Computed values

According to HSE06 ΔSCF on r2SCAN geometries, an O atom (neighbours Zn at 1.85 Å (which has 4 O), Ga at 1.91 Å (5 O), In at 2.21 Å (6 O); 2.18 Å from the defect) at an O vacancy holding one H (charge +1; as H on metal; the missing O was bonded to 1 In, 1 Ga and 2 Zn; nearest metals Ga at 1.9 Å, Zn at 2.1 Å, Zn at 2.5 Å, In at 2.6 Å and Ga at 3.5 Å) in InGaZnO4 (amorphous, quench rate = 3 K/ps) (remark: not checked against measurements; a learned potential made the glass; without the cell's charged background, about 0.2 eV higher per unit of positive charge) has a core-level O 1s binding-energy shift (relative to its element's mean in the defect-free film) of -0.68 eV.
At the r2SCAN ΔSCF on r2SCAN+rVV10 geometries level, an O atom (bonded to C and Si, and to Si of the surface; O-C 1.43 Å, O-Si 1.85 Å, O-surface Si 1.87 Å) of intact adsorbed Si(nPr)(OMe)3 on dehydrated a-SiO2 surface carrying free OH groups (1.4 per nm²) alongside strained, exposed Si atoms (adsorbate coverage of 0.69 per nm²) (remark: not checked against measurements; one small patch, and a learned potential made the glass; the surface is metastable, as it has a lower form) shows a core-level O 1s binding-energy shift (relative to O bonded to C and Si in gaseous Si(nPr)(OMe)3) of 1.23 eV, an initial-state part of the O 1s shift (relative to O bonded to C and Si in gaseous Si(nPr)(OMe)3) of 2.25 eV and a final-state (screening) part of the O 1s shift (relative to O bonded to C and Si in gaseous Si(nPr)(OMe)3) of -1.02 eV.